First-principles data

Experimentally, SnCdAg2S4 (phase not stated) has a formation enthalpy of -383.3 kJ/mol, or -0.4966 eV/atom (298 K). At the r2SCAN+rVV10 level, stannite SnCdAg2S4 shows a formation energy from the elements of -0.43 eV/atom. At the DFT-r2SCAN level, the cubic Tc2WZr(3 3 1) surface (Fm-3m) shows a workfunction of 3.99 eV. According to DFT-r2SCAN, cubic Ni8Mn5Ge3 (Pm-3m) has a mass density of 8.22 g/cm³, a formation energy ΔE_cp relative to the most competing phases of 46 meV/atom, a cohesive energy of the solid of 4.33 eV/atom and a D(E_F) of 0.68 per eV per atom. At the r2SCAN+rVV10 level, monoclinic UAgBr6 (C2) shows a calculated energy gap of 1.39 eV. Measurements on ZnO (F-43m) find a band gap of 3.27 eV (zinc blende). According to DFT-HSE06, B3 ZnO has a calculated energy gap of 2.38 eV. According to DFT-r2SCAN, the NiAs-type TiAs(10-12) surface has a workfunction of 4.08 eV. At the DFT-r2SCAN level, the orthorhombic Bi3Pd2Ba3(0 1 0) surface (Cmcm) shows a r2SCAN-calculated energy of nondissociative adsorption of CO2 of -1.37 eV. At the DFT-HSE06 level, orthorhombic Pt3Rb2S4 (Fmmm) shows a calculated minimum direct band gap of 2.64 eV, a calculated SOC-corrected band gap of 2.46 eV, a mass density of 6.30 g/cm³ and a formation energy ΔE_cp relative to the most competing phases of -24 meV/atom. According to r2SCAN+rVV10, tetragonal ZnNa2SiSe4 (I-4) has a mean atomic volume of 25.0 Å³ per atom. According to DFT-HSE06, trigonal ZnMgTeS (P3m1) has a calculated minimum direct band gap of 2.41 eV, a calculated SOC-corrected band gap of 2.12 eV, a mass density of 3.99 g/cm³ and a formation energy ΔE_cp relative to the most competing phases of 60 meV/atom. At the DFT-r2SCAN level, interstitial C in D03 CoFe3 (Fm-3m) shows an E_bind (single C interstitial) of -1.36 eV, a lattice volume expansion due to a single carbon interstitial of 6.6 Å³ and a net spin moment change of the simulation cell after inserting one carbon atom of -0.44 Bohr magnetons. At the DFT-r2SCAN level, rhombohedral AuPt6K3B2 (R-3m) shows a calculated energy gap of 0.00 eV.